Simulation summary

r2SCAN meta-GGA gives MgSn2O5 [Cmcm] a net magnetic moment μ of 0.0 μB/atom.